Relaxed structures from a DFT study of these cases:
- an N vacancy with added H near the interface of Al2O3 on GaN(0001)
- an N vacancy near the interface of Al2O3 on GaN(0001)

They can include metastable forms and reference structures, such as a clean host or a free molecule. Learned potentials proposed many of the starting structures, and made any amorphous part.

A periodic cell (Al52Ga75H5N74O79, charge +1, net moment 1 μB), relaxed in r2SCAN:
285
Lattice="11.4785 0 0 -0.4415 11.47 0 -0.3313 -0.3754 23.6772" pbc="T T T"
N 7.842 5.494 0.029
N 0.788 10.076 0.045
N 8.723 2.449 0.097
N 2.515 4.001 0.081
N 10.938 4.779 0.12
N 6.529 0.165 0.228
N 0.334 1.675 0.181
N 4.735 6.261 0.176
N 6.956 8.55 0.152
N 3.894 9.355 0.196
N 1.674 7.053 0.261
N 10.039 7.834 0.291
N 9.149 10.887 0.284
Ga 5.151 1.477 0.664
Ga 2.152 2.19 0.699
Ga 10.462 2.988 0.732
Ga 7.344 3.733 0.66
Ga 4.302 4.462 0.749
Ga 2.537 10.621 0.743
Ga 8.289 0.725 0.841
Ga 1.212 5.234 0.792
Ga 9.553 6.007 0.774
Ga 6.543 6.748 0.765
Ga 3.468 7.566 0.825
Ga 0.336 8.347 0.841
Ga 5.661 9.822 0.822
Ga 10.961 11.327 0.794
Ga 8.676 9.082 0.88
N 5.179 1.433 2.66
N 2.106 2.203 2.679
N 10.485 2.939 2.687
N 7.392 3.723 2.667
N 4.297 4.486 2.721
N 9.578 6.023 2.724
N 6.517 6.788 2.729
N 2.532 10.618 2.713
N 10.952 11.364 2.742
N 8.279 0.681 2.772
N 1.196 5.245 2.751
N 3.416 7.552 2.773
N 0.354 8.309 2.789
N 8.718 9.088 2.807
N 5.641 9.848 2.762
Ga 3.428 0.933 3.337
Ga 0.349 1.69 3.347
Ga 5.639 3.204 3.311
Ga 10.882 4.726 3.275
Ga 7.818 5.495 3.347
Ga 6.502 0.177 3.36
Ga 8.715 2.47 3.357
Ga 2.534 3.98 3.362
Ga 4.756 6.271 3.351
Ga 1.66 7.007 3.416
Ga 10.048 7.797 3.381
Ga 6.951 8.566 3.4
Ga 3.862 9.355 3.361
Ga 0.792 10.1 3.402
Ga 9.175 10.88 3.392
N 10.758 4.706 5.245
N 6.525 0.177 5.314
N 3.427 0.934 5.304
N 0.358 1.693 5.315
N 8.749 2.457 5.321
N 5.683 3.194 5.278
N 2.587 3.978 5.329
N 7.821 5.513 5.306
N 4.762 6.292 5.316
N 10.062 7.801 5.339
N 6.971 8.589 5.347
N 3.876 9.375 5.32
N 9.191 10.881 5.344
H 0.216 5.068 5.385
N 1.681 7.008 5.393
N 0.786 10.088 5.353
Ga 5.194 1.433 5.946
Ga 4.412 4.472 5.907
Ga 3.474 7.613 5.947
Ga -0.083 -0.091 5.99
Ga 8.291 0.675 5.962
Ga 2.113 2.199 5.966
Ga 10.505 2.922 5.99
Ga 7.429 3.725 5.952
Ga 9.546 6.053 5.972
Ga 6.529 6.804 5.952
Ga 0.342 8.303 5.992
Ga 8.748 9.098 5.974
Ga 5.648 9.876 5.959
Ga 2.542 10.632 5.974
Ga 1.852 5.383 6.464
N -0.071 -0.083 7.948
N 8.3 0.675 7.917
N 5.182 1.445 7.895
N 2.1 2.216 7.931
N 10.539 2.983 7.944
N 7.439 3.736 7.904
N 4.4 4.503 7.864
N 9.576 6.036 7.913
N 6.541 6.826 7.896
N 3.42 7.576 7.91
N 0.333 8.31 7.945
N 8.767 9.1 7.925
N 5.633 9.883 7.907
N 2.53 10.633 7.925
Ga 5.683 3.207 8.524
Ga 2.674 3.948 8.527
Ga 4.783 6.309 8.498
Ga 6.981 8.625 8.525
Ga 6.52 0.201 8.565
Ga 3.435 0.929 8.589
Ga 0.348 1.684 8.64
Ga 8.753 2.453 8.555
Ga 10.876 4.795 8.637
Ga 7.823 5.529 8.574
Ga 1.667 7.123 8.629
Ga 10.046 7.791 8.602
Ga 3.87 9.383 8.555
Ga 0.786 10.1 8.622
Ga 9.196 10.886 8.586
N 5.626 3.251 10.443
N 4.774 6.329 10.413
N 6.478 0.254 10.51
N 3.393 0.931 10.537
N 8.733 2.448 10.488
N 2.587 3.999 10.458
N 7.797 5.537 10.53
N 10.055 7.753 10.549
N 6.981 8.674 10.454
N 3.846 9.38 10.485
N 9.213 10.89 10.53
N 0.336 1.639 10.626
N 10.827 4.739 10.61
N 1.69 7.028 10.565
N 0.794 10.018 10.578
Ga 1.188 5.213 10.996
Ga 7.39 3.72 11.066
Ga 4.38 4.568 11.072
Ga 6.503 6.88 11.085
Ga 3.493 7.594 11.102
Ga 8.763 9.117 11.107
Ga 5.626 9.929 11.08
Ga 8.271 0.666 11.191
Ga 5.138 1.521 11.188
Ga 2.112 2.216 11.189
Ga 10.46 2.915 11.176
Ga 2.529 10.614 11.215
Ga 9.507 6.03 11.312
Ga 0.316 8.245 11.271
Ga -0.518 11.27 11.311
H 8.303 0.603 12.722
O 1.116 5.034 12.829
O 6.57 7.402 12.842
O 7.313 3.362 12.881
O 4.771 4.786 12.908
O 3.871 7.514 12.896
O 9.067 8.964 12.931
O 5.312 10.014 12.887
O 4.758 1.953 12.958
O 1.844 2.47 13.017
O 10.398 2.992 13.102
O -0.257 10.703 13.098
O 2.541 10.829 13.086
O 9.01 6.138 13.153
O 0.22 7.846 13.158
Al 8.126 7.682 13.682
Al 5.604 3.316 13.756
Al 0.52 3.595 13.796
Al 5.282 8.402 13.822
Al 8.723 2.905 13.906
Al 4.03 6.07 13.923
Al 0.845 6.379 13.941
Al 4.141 10.918 13.961
Al 10.558 9.198 14.091
Al 1.126 11.122 14.314
Al 2.873 2.389 14.488
O 8.657 1.331 14.757
O -0.281 5.231 14.827
O 2.431 6.195 14.761
Al 9.338 5.744 14.93
O 6.956 8.635 14.863
O 5.547 0.48 15.014
O 4.126 3.608 14.988
O 4.238 9.436 14.983
O 5.077 6.869 15.066
O 9.643 7.634 15.107
O 3.072 0.727 15.188
O 0.431 0.772 15.191
O 6.657 2.981 15.228
O 8.971 4.029 15.192
O 0.701 9.602 15.23
O 9.437 10.254 15.226
O 1.387 3.129 15.338
Al 10.153 0.51 15.378
Al 7.031 1.178 15.602
O 7.523 5.954 15.661
Al 7.954 9.651 15.954
Al 6.494 7.329 16.138
Al 7.452 4.232 16.294
Al 4.51 0.848 16.504
Al 2.429 6.507 16.506
Al 0.64 1.995 16.634
Al -0.147 5.099 16.637
O 7.251 11.103 16.573
Al 4.329 3.968 16.723
Al 4.071 9.175 16.674
O 10.333 1.482 16.832
O 0.738 6.563 16.862
O 2.6 8.224 16.852
Al 0.964 9.06 16.889
O 9.732 5.834 16.959
Al 9.608 7.619 17.034
O 7.96 8.28 17.09
O 6.148 1.455 17.215
O 3.804 2.369 17.268
O 5.907 4.53 17.364
O 3.207 5.214 17.412
O 5.324 8.066 17.358
O 10.75 8.914 17.44
O 0.041 3.591 17.502
O 3.978 10.768 17.471
O 8.497 3.831 17.775
Al 9.536 2.46 18.029
Al 7.133 0.374 18.091
O 1.518 1.403 18.123
O 1.543 9.847 18.471
Al 9.05 5.367 18.701
O 8.487 1.191 18.764
Al 3.272 2.314 18.953
O 9.683 7.221 19.007
Al 5.061 7.681 19.07
Al 10.266 9.32 19.12
Al 1.53 -0.025 19.203
Al 5.874 4.638 19.193
O 5.9 10.8 19.265
O -0.635 11.034 19.305
Al 0.305 3.479 19.379
O 2.128 3.679 19.363
Al 2.915 5.323 19.377
O 4.633 6.014 19.419
O 3.738 8.818 19.435
O 8.676 10.129 19.366
Al 4.087 10.657 19.373
O 10.557 2.209 19.49
O 10.695 4.963 19.454
O 1.657 6.643 19.451
O 3.384 0.602 19.609
Al 9.859 0.511 19.683
O 4.788 3.271 19.663
O 7.517 5.211 19.704
Al 1.933 8.447 19.652
Al -0.209 6.671 19.823
O 6.489 8.095 19.944
Al 7.107 9.688 19.871
O 0.102 8.507 20.083
O 1.57 -0.288 21.143
O 6.712 2.081 21.335
O 0.522 3.62 21.313
O 3.027 5.142 21.308
O 3.969 10.62 21.337
O 9.317 0.635 21.413
Al 5.22 2.937 21.539
O 5.787 4.768 21.531
O 2.028 8.64 21.477
O 3.394 2.284 21.562
O 8.946 3.856 21.576
Al 7.585 5.131 21.639
O 10.776 6.319 21.564
O 7.233 9.758 21.642
Al 3.153 0.456 21.677
O 8.014 6.919 21.729
O 10.02 9.266 21.746
O 4.821 7.639 21.751
Al 0.467 9.585 21.768
Al 8.328 2.131 21.885
Al 2.222 3.641 21.861
Al 10.593 4.517 21.907
Al 6.623 8.068 21.887
Al 4.463 5.894 21.987
Al 3.653 8.998 22.014
Al 9.621 7.529 22.14
Al 8.757 10.48 22.139
H -0.003 1.268 22.837
H 6.233 -0.242 22.884
H 1.341 6.708 22.917
N 3.082 0.505 23.656
N 5.249 2.86 23.653

A periodic cell (Al52Ga75H5N74O79), relaxed in r2SCAN:
285
Lattice="11.4785 0 0 -0.4415 11.47 0 -0.3313 -0.3754 23.6772" pbc="T T T"
N 7.869 5.493 0.028
N 0.801 10.084 0.028
N 8.746 2.449 0.096
N 2.539 3.995 0.059
N 10.957 4.782 0.103
N 4.765 6.268 0.136
N 6.972 8.552 0.148
N 6.553 0.164 0.229
N 0.334 1.674 0.152
N 1.695 7.063 0.226
N 3.919 9.362 0.18
N 10.052 7.831 0.285
N 9.161 10.882 0.285
Ga 2.161 2.169 0.647
Ga 5.172 1.475 0.657
Ga 10.484 3.001 0.744
Ga 7.371 3.732 0.664
Ga 4.341 4.467 0.701
Ga 2.555 10.616 0.736
Ga 1.232 5.241 0.76
Ga 9.584 6.001 0.791
Ga 6.566 6.747 0.763
Ga 3.495 7.567 0.795
Ga 0.35 8.353 0.821
Ga 5.679 9.822 0.829
Ga 10.974 11.329 0.792
Ga 8.311 0.73 0.852
Ga 8.693 9.078 0.888
N 5.2 1.434 2.648
N 2.117 2.153 2.601
N 4.363 4.491 2.644
N 10.517 2.962 2.695
N 7.423 3.724 2.664
N 1.249 5.25 2.697
N 9.626 6.013 2.738
N 6.549 6.784 2.724
N 3.454 7.554 2.73
N 2.552 10.602 2.7
N 10.964 11.362 2.734
N 8.301 0.69 2.781
N 0.363 8.323 2.753
N 8.734 9.085 2.81
N 5.657 9.848 2.767
Ga 2.6 3.932 3.21
Ga 3.445 0.919 3.316
Ga 0.365 1.69 3.334
Ga 5.665 3.208 3.308
Ga 10.96 4.741 3.347
Ga 4.778 6.268 3.333
Ga 6.52 0.18 3.367
Ga 8.75 2.483 3.373
Ga 7.858 5.495 3.358
Ga 1.688 7.033 3.354
Ga 10.072 7.796 3.389
Ga 6.968 8.562 3.408
Ga 3.877 9.34 3.374
Ga 0.806 10.1 3.401
Ga 9.191 10.879 3.4
N 2.658 3.873 5.1
N 6.53 0.174 5.32
N 3.446 0.897 5.28
N 0.353 1.687 5.298
N 8.773 2.474 5.335
N 5.687 3.208 5.272
N 10.969 4.747 5.296
N 7.871 5.516 5.316
N 4.77 6.289 5.29
N 1.67 7.021 5.295
N 10.073 7.801 5.341
N 3.868 9.328 5.332
N 9.195 10.877 5.349
N 6.975 8.582 5.351
N 0.789 10.087 5.351
Ga 4.348 4.483 5.849
Ga 1.326 5.169 5.822
Ga 5.195 1.443 5.936
Ga 2.128 2.174 5.895
Ga -0.077 -0.087 5.993
Ga 8.303 0.685 5.962
Ga 10.544 2.986 5.99
Ga 7.429 3.736 5.954
Ga 9.646 6.012 5.966
Ga 6.538 6.788 5.951
Ga 3.415 7.535 5.963
Ga 0.361 8.288 5.988
Ga 8.756 9.087 5.976
Ga 5.635 9.86 5.959
Ga 2.551 10.611 5.976
Ga 2.237 4.295 7.82
N 4.23 4.535 7.829
N 8.295 0.696 7.916
N 5.159 1.471 7.886
N 2.076 2.296 7.898
N 7.384 3.754 7.907
N 9.624 6.026 7.927
N 6.52 6.816 7.9
N 3.344 7.542 7.927
N 8.758 9.103 7.929
N 5.607 9.882 7.908
N 2.52 10.665 7.93
N -0.072 -0.07 7.956
N 10.549 3.036 7.967
N 0.346 8.293 7.952
Ga 6.498 0.219 8.543
Ga 8.741 2.489 8.543
Ga 5.57 3.267 8.493
Ga 4.73 6.296 8.49
Ga 6.965 8.625 8.513
Ga 3.827 9.361 8.543
Ga 3.394 1.002 8.573
Ga 0.359 1.714 8.632
Ga 7.837 5.535 8.561
Ga 10.055 7.801 8.6
Ga 0.787 10.088 8.616
Ga 9.192 10.898 8.579
Ga 10.957 4.84 8.71
Ga 1.585 6.98 8.698
H 2.8 3.754 9.779
N 5.622 3.278 10.424
N 4.772 6.333 10.424
N 6.983 8.683 10.446
N 6.477 0.263 10.49
N 3.385 0.942 10.538
N 8.734 2.457 10.481
N 7.804 5.548 10.528
N 3.847 9.384 10.485
N 9.209 10.898 10.527
N 0.345 1.649 10.647
N 10.062 7.763 10.56
N 0.792 10.029 10.585
N 10.829 4.744 10.675
N 1.698 7.059 10.68
N 2.635 3.95 10.764
Ga 1.196 5.231 11.023
Ga 7.392 3.727 11.051
Ga 6.508 6.893 11.071
Ga 3.493 7.607 11.121
Ga 8.765 9.124 11.1
Ga 5.626 9.939 11.055
Ga 8.266 0.677 11.173
Ga 5.144 1.536 11.156
Ga 10.456 2.918 11.186
Ga 4.442 4.593 11.152
Ga 2.533 10.62 11.204
Ga 2.107 2.149 11.32
Ga 9.507 6.039 11.322
Ga 0.321 8.262 11.302
Ga -0.523 11.278 11.301
H 8.29 0.618 12.708
O 6.585 7.413 12.837
O 4.813 1.942 12.928
O 7.313 3.376 12.878
O 1.116 5.011 12.869
O 3.896 7.523 12.915
O 9.073 8.981 12.932
O 5.339 10.013 12.876
O 4.812 4.806 12.977
O 1.795 2.409 13.135
O 10.379 2.982 13.121
O -0.252 10.722 13.101
O 2.556 10.869 13.094
O 9.004 6.147 13.166
O 0.206 7.862 13.205
Al 8.136 7.696 13.678
Al 5.601 3.302 13.762
Al 0.478 3.598 13.828
Al 5.304 8.402 13.817
Al 8.707 2.908 13.906
Al 0.836 6.376 13.949
Al 4.171 10.907 13.93
Al 4.031 6.092 13.952
Al 10.566 9.216 14.089
Al 1.125 11.173 14.312
Al 2.793 2.42 14.619
O 8.632 1.332 14.762
O -0.308 5.241 14.834
O 2.424 6.21 14.78
Al 9.322 5.748 14.937
O 6.965 8.635 14.869
O 5.51 0.49 15.018
O 4.104 3.589 15.017
O 4.249 9.438 14.974
O 5.085 6.881 15.087
O 9.639 7.637 15.122
O 0.395 0.809 15.182
O 6.646 2.984 15.239
O 8.968 4.023 15.203
O 0.711 9.662 15.244
O 9.437 10.254 15.232
O 3.011 0.757 15.262
Al 10.125 0.511 15.375
O 1.319 3.184 15.422
Al 7.007 1.176 15.604
O 7.52 5.948 15.679
Al 7.958 9.65 15.964
Al 6.503 7.331 16.146
Al 7.454 4.226 16.309
Al 4.481 0.842 16.514
Al 2.407 6.492 16.53
Al -0.172 5.04 16.634
O 7.238 11.101 16.569
Al 0.59 1.965 16.664
Al 4.345 3.965 16.744
Al 4.062 9.158 16.661
O 2.569 8.223 16.848
O 10.299 1.417 16.867
O 0.743 6.452 16.939
Al 0.98 9.145 16.899
O 9.725 5.829 16.971
Al 9.623 7.616 17.033
O 7.97 8.28 17.101
O 6.13 1.446 17.219
O 3.797 2.373 17.294
O 5.919 4.526 17.385
O 3.239 5.224 17.428
O 5.323 8.067 17.361
O 10.778 8.905 17.443
O -0.072 3.535 17.532
O 3.969 10.752 17.462
O 8.494 3.823 17.789
Al 9.559 2.468 18.045
Al 7.136 0.381 18.092
O 1.485 1.397 18.133
O 1.561 9.872 18.484
Al 9.059 5.366 18.703
O 8.481 1.199 18.777
Al 3.303 2.329 18.99
O 9.702 7.233 19.009
Al 5.072 7.684 19.074
Al 10.266 9.301 19.127
Al 1.523 -0.014 19.221
Al 5.895 4.645 19.215
O 2.126 3.683 19.344
O 8.675 10.126 19.344
O 5.9 10.797 19.254
O -0.635 11.017 19.32
Al 0.301 3.463 19.4
Al 2.925 5.325 19.374
O 4.648 6.018 19.438
O 3.743 8.814 19.424
Al 4.086 10.653 19.357
O 10.555 2.191 19.527
O 10.7 4.961 19.468
O 1.679 6.649 19.466
O 3.392 0.606 19.598
Al 9.853 0.496 19.68
O 4.807 3.275 19.67
O 7.537 5.224 19.708
Al 1.944 8.452 19.653
Al -0.188 6.67 19.815
O 6.507 8.095 19.934
Al 7.11 9.692 19.864
O 0.12 8.507 20.082
O 1.581 -0.277 21.139
O 6.738 2.075 21.317
O 0.537 3.62 21.309
O 3.046 5.135 21.294
O 3.985 10.622 21.315
O 9.322 0.621 21.414
O 3.404 2.283 21.533
Al 5.25 2.93 21.548
O 5.813 4.766 21.514
O 2.045 8.656 21.472
O 8.96 3.854 21.57
Al 7.608 5.133 21.649
O 10.792 6.324 21.558
O 7.24 9.761 21.634
Al 3.173 0.453 21.666
O 8.026 6.922 21.724
O 4.837 7.65 21.73
O 10.024 9.264 21.732
Al 0.478 9.593 21.762
Al 8.349 2.127 21.884
Al 2.238 3.641 21.853
Al 10.605 4.521 21.898
Al 6.638 8.071 21.888
Al 4.487 5.901 21.952
Al 3.673 9.008 22.005
Al 9.633 7.527 22.138
Al 8.764 10.475 22.146
H -0.04 1.265 22.81
H 6.264 -0.247 22.886
H 1.36 6.728 22.883
N 3.11 0.495 23.629
N 5.28 2.851 23.62

A periodic cell (Al52Ga75H5N74O79), relaxed in r2SCAN:
285
Lattice="11.4785 0 0 -0.4415 11.47 0 -0.3313 -0.3754 23.6772" pbc="T T T"
N 7.867 5.482 0.038
N 0.799 10.06 0.036
N 8.742 2.439 0.108
N 2.529 3.986 0.059
N 10.956 4.765 0.12
N 6.539 0.146 0.225
N 0.333 1.664 0.174
N 4.753 6.251 0.168
N 1.687 7.039 0.249
N 6.966 8.536 0.151
N 3.907 9.338 0.188
N 10.05 7.812 0.299
N 9.156 10.87 0.274
Ga 5.163 1.463 0.659
Ga 2.161 2.169 0.669
Ga 7.357 3.723 0.668
Ga 4.319 4.448 0.731
Ga 2.55 10.602 0.739
Ga 8.298 0.709 0.84
Ga 10.478 2.989 0.766
Ga 1.229 5.219 0.792
Ga 9.581 5.982 0.81
Ga 6.56 6.731 0.775
Ga 3.478 7.548 0.827
Ga 0.349 8.329 0.843
Ga 5.668 9.803 0.829
Ga 10.969 11.31 0.785
Ga 8.686 9.065 0.885
N 5.189 1.418 2.649
N 2.116 2.158 2.631
N 10.504 2.947 2.719
N 7.4 3.713 2.665
N 4.324 4.469 2.687
N 1.234 5.226 2.732
N 6.534 6.762 2.736
N 2.544 10.587 2.702
N 10.953 11.337 2.724
N 8.282 0.663 2.765
N 9.623 5.987 2.763
N 3.424 7.526 2.767
N 0.362 8.29 2.782
N 8.722 9.065 2.808
N 5.64 9.824 2.765
Ga 3.437 0.903 3.322
Ga 0.362 1.661 3.323
Ga 8.718 2.458 3.348
Ga 5.645 3.191 3.317
Ga 2.566 3.931 3.31
Ga 6.502 0.156 3.36
Ga 10.961 4.723 3.399
Ga 7.848 5.477 3.368
Ga 4.762 6.248 3.359
Ga 1.667 6.986 3.431
Ga 10.06 7.779 3.397
Ga 6.953 8.543 3.408
Ga 3.861 9.318 3.382
Ga 0.799 10.08 3.394
Ga 9.177 10.861 3.388
N 2.598 3.889 5.232
N 6.504 0.144 5.31
N 3.436 0.884 5.28
N 0.353 1.645 5.275
N 8.719 2.434 5.301
N 5.662 3.194 5.278
N 7.862 5.498 5.325
N 4.753 6.269 5.316
N 10.057 7.789 5.348
N 3.847 9.301 5.337
N 0.783 10.073 5.334
N 9.174 10.86 5.336
N 10.967 4.706 5.368
N 1.634 6.945 5.398
N 6.955 8.563 5.35
Ga 5.184 1.424 5.933
Ga 2.112 2.144 5.93
Ga 10.499 2.904 5.888
Ga 7.409 3.719 5.948
Ga 4.329 4.465 5.897
Ga 8.268 0.651 5.952
Ga 9.637 5.997 5.977
Ga 6.526 6.771 5.96
Ga 3.392 7.513 5.984
Ga 0.345 8.29 5.995
Ga 8.731 9.074 5.966
Ga 5.612 9.836 5.961
Ga 2.54 10.595 5.972
Ga 10.942 11.351 5.974
Ga 1.301 5.09 6.097
N 10.439 2.772 7.845
N 4.303 4.507 7.843
N 11.362 -0.084 7.929
N 8.24 0.652 7.909
N 5.167 1.453 7.882
N 2.084 2.152 7.894
N 7.398 3.747 7.904
N 9.604 6.074 7.929
N 6.518 6.808 7.907
N 3.325 7.534 7.946
N 0.297 8.433 7.934
N 8.703 9.131 7.918
N 5.586 9.864 7.911
N 2.524 10.632 7.922
H 10.582 3.738 8.115
Ga 2.45 4.033 8.317
Ga 8.654 2.42 8.544
Ga 5.603 3.238 8.501
Ga 4.728 6.294 8.493
Ga 6.937 8.616 8.527
Ga 6.468 0.188 8.562
Ga 3.424 0.935 8.568
Ga 0.356 1.643 8.608
Ga 7.848 5.531 8.571
Ga 10.017 7.909 8.586
Ga 3.822 9.346 8.553
Ga 0.772 10.151 8.614
Ga 9.16 10.903 8.582
Ga 1.554 7.162 8.729
Ga -0.245 5.549 8.831
N 5.605 3.275 10.434
N 2.551 4.043 10.37
N 4.769 6.36 10.415
N 6.46 0.29 10.519
N 3.38 0.961 10.524
N 8.723 2.483 10.47
N 7.808 5.559 10.534
N 6.971 8.694 10.46
N 3.85 9.421 10.487
N 9.196 10.919 10.533
N 0.315 1.669 10.586
N 10.88 4.807 10.621
N 10.06 7.798 10.555
N 0.781 10.072 10.58
N 1.728 7.136 10.723
Ga 7.371 3.746 11.047
Ga 4.336 4.591 11.021
Ga 2.093 2.274 11.104
Ga 10.464 2.977 11.112
Ga 1.263 5.286 11.052
Ga 6.499 6.892 11.082
Ga 3.518 7.65 11.14
Ga 8.75 9.146 11.116
Ga 5.621 9.96 11.079
Ga 8.259 0.703 11.185
Ga 5.102 1.557 11.188
Ga 2.522 10.647 11.204
Ga -0.088 -0.159 11.308
Ga 9.513 6.062 11.316
Ga 0.32 8.307 11.32
H 8.293 0.653 12.717
O 6.597 7.407 12.848
O 1.849 2.462 12.949
O 7.308 3.371 12.867
O 4.766 4.812 12.876
O 1.152 5.038 12.868
O 3.926 7.551 12.926
O 9.067 8.99 12.942
O 5.334 10.031 12.895
O 4.68 2.021 12.981
O 10.412 3.02 13.065
O -0.252 10.718 13.1
O 2.552 10.822 13.084
O 9.032 6.153 13.161
O 0.192 7.864 13.204
Al 5.611 3.365 13.744
Al 8.147 7.693 13.688
Al 0.56 3.569 13.764
Al 5.318 8.417 13.826
Al 8.743 2.923 13.876
Al 4.054 6.087 13.92
Al 0.854 6.395 13.958
Al 4.145 10.912 13.969
Al 10.566 9.216 14.1
Al 1.141 11.123 14.313
Al 2.968 2.378 14.36
O 8.677 1.352 14.749
O -0.267 5.259 14.849
O 2.454 6.227 14.757
Al 9.361 5.754 14.935
O 6.97 8.641 14.87
O 5.567 0.498 14.991
O 4.147 3.646 14.976
O 4.273 9.444 14.995
O 5.098 6.86 15.087
O 9.627 7.652 15.122
O 3.109 0.731 15.158
O 0.457 0.776 15.191
O 6.661 2.997 15.217
O 8.971 4.043 15.17
O 0.713 9.606 15.239
O 9.454 10.279 15.236
O 1.452 3.111 15.277
Al 10.179 0.537 15.373
Al 7.047 1.197 15.583
O 7.544 5.967 15.687
Al 7.972 9.662 15.951
Al 6.507 7.338 16.147
Al 7.459 4.239 16.282
Al 4.524 0.866 16.486
Al 2.467 6.534 16.493
Al 0.698 2.033 16.602
Al -0.106 5.158 16.648
O 7.259 11.112 16.557
Al 4.33 3.98 16.71
Al 4.1 9.192 16.684
O 10.366 1.553 16.8
O 0.759 6.659 16.827
O 2.642 8.238 16.855
Al 0.966 8.999 16.88
O 9.758 5.847 16.968
Al 9.598 7.63 17.044
O 7.961 8.304 17.106
O 6.167 1.467 17.201
O 3.822 2.378 17.266
O 5.913 4.53 17.362
O 3.203 5.223 17.409
O 5.345 8.076 17.368
O 10.744 8.919 17.443
O 0.157 3.646 17.478
O 4.002 10.788 17.469
O 8.511 3.837 17.761
Al 9.522 2.452 18.018
Al 7.137 0.37 18.074
O 1.537 1.409 18.113
O 1.547 9.83 18.459
O 8.501 1.174 18.745
Al 9.065 5.368 18.7
Al 3.3 2.311 18.954
O 9.686 7.222 19.016
Al 5.076 7.678 19.074
Al 10.282 9.327 19.122
Al 1.548 -0.031 19.179
Al 5.891 4.631 19.19
O 5.918 10.796 19.257
O -0.621 11.044 19.293
Al 0.33 3.486 19.353
O 2.16 3.675 19.377
O 10.716 4.968 19.43
Al 2.927 5.326 19.375
O 4.647 6.008 19.411
O 1.662 6.642 19.439
O 3.752 8.818 19.427
O 8.694 10.132 19.379
Al 4.104 10.656 19.371
O 10.566 2.224 19.457
O 3.399 0.595 19.599
Al 1.945 8.448 19.645
Al 9.876 0.517 19.68
O 4.819 3.257 19.664
O 7.535 5.2 19.703
Al -0.205 6.672 19.828
O 6.508 8.089 19.941
Al 7.122 9.682 19.866
O 0.112 8.505 20.084
O 1.585 -0.302 21.128
O 6.74 2.072 21.33
O 0.533 3.618 21.295
O 3.043 5.145 21.302
O 3.985 10.611 21.327
O 9.34 0.633 21.41
O 3.411 2.273 21.548
Al 5.244 2.924 21.544
O 5.806 4.762 21.53
O 2.045 8.631 21.468
O 8.964 3.847 21.575
Al 7.603 5.122 21.648
O 10.783 6.306 21.561
O 7.241 9.754 21.638
Al 3.166 0.444 21.669
O 8.024 6.91 21.729
O 4.835 7.632 21.737
O 10.028 9.251 21.745
Al 2.237 3.635 21.84
Al 0.482 9.575 21.767
Al 8.349 2.126 21.901
Al 10.61 4.504 21.918
Al 6.636 8.061 21.89
Al 4.481 5.888 21.986
Al 3.668 8.989 22.011
Al 8.769 10.471 22.132
Al 9.63 7.515 22.151
H -0.034 1.269 22.83
H 6.243 -0.267 22.881
H 1.356 6.697 22.906
N 3.097 0.484 23.637
N 5.268 2.844 23.635
